compound	case	theory	remark	result
β-silicon nitride	Pt atom occupying a Si lattice site, charge +1, spin 1/2, about Cs symmetry, nucleus: N with 2 Si at 1.74 Å and 1 Pt at 1.84 Å, 1.84 Å from the atom with the most spin	r2SCAN on HSE06 geometries	in a test radical the isotropic part was over 25% off the all-electron value	isotropic ¹⁴N hyperfine coupling a 13.0 MHz; axial ¹⁴N hyperfine coupling b (A∥ = a + 2b) 7.54 MHz
w-aluminum nitride	pair made of a N vacancy and a C atom occupying a N lattice site, charge +1, spin 1/2, about Cs symmetry, nucleus: N with 4 Al at 1.89 to 1.92 Å, 3.7 Å from the atom with the most spin	r2SCAN on HSE06 geometries	in a test radical the isotropic part was over 25% off the all-electron value	isotropic ¹⁴N hyperfine coupling a 7.16 MHz; axial ¹⁴N hyperfine coupling b (A∥ = a + 2b) 1.85 MHz
hexagonal gallium nitride	pair made of a N vacancy and a Fe atom occupying a Ga lattice site, charge +3, spin 5/2, about C3v symmetry, nucleus: N with 1 Fe at 1.90 Å and 3 Ga at 1.94 to 2.00 Å, 1.9 Å from the atom with the most spin, mean of 3 alike	PBEsol on HSE06 geometries	-	isotropic ¹⁴N hyperfine coupling a 2.87 MHz; axial ¹⁴N hyperfine coupling b (A∥ = a + 2b) 0.67 MHz; quadrupole coupling eQVzz/h of ¹⁴N -0.83 MHz; net spin on the atom (in its Voronoi cell) 0.235 electrons
sinoite (disilicon dinitride oxide)	pair made of H in an interstitial position and an Al atom occupying a Si lattice site, charge +1, spin 1/2, about C1 symmetry, nucleus: N with 3 Si at 1.72 to 1.76 Å, 2.76 Å from the atom with the most spin	PBEsol on HSE06 geometries	-	isotropic ¹⁴N hyperfine coupling a 3.34 MHz; axial ¹⁴N hyperfine coupling b (A∥ = a + 2b) 2.59 MHz; quadrupole coupling eQVzz/h of ¹⁴N -1.79 MHz; net spin on the atom (in its Voronoi cell) 0.051 electrons
ferroelectric orthorhombic hafnium oxide	N atom occupying an O lattice site, charge 0, spin 1/2, on the O site with 3 Hf at a mean 2.10 Å, about C1 symmetry, nucleus: N with 3 Hf at 2.10 to 2.18 Å, part of the defect and with the most spin	PBEsol on HSE06 geometries	the electron may be partly the host's own	isotropic ¹⁴N hyperfine coupling a 15.2 MHz; axial ¹⁴N hyperfine coupling b (A∥ = a + 2b) 33.2 MHz; quadrupole coupling eQVzz/h of ¹⁴N 5.67 MHz; net spin on the atom (in its Voronoi cell) 0.756 electrons
c-boron nitride	O atom occupying a N lattice site, charge 0, spin 1/2, about Td symmetry, nucleus: N with 4 B at 1.56 Å, 2.92 Å from the atom with the most spin, mean of 24 alike	PBEsol on HSE06 geometries	this charge is never the stable one; may not be the lowest state of this charge; not fully relaxed; the cell is far too small for this state	isotropic ¹⁴N hyperfine coupling a 1.64 MHz; axial ¹⁴N hyperfine coupling b (A∥ = a + 2b) -0.02 MHz; quadrupole coupling eQVzz/h of ¹⁴N 0.04 MHz; net spin on the atom (in its Voronoi cell) 0.002 electrons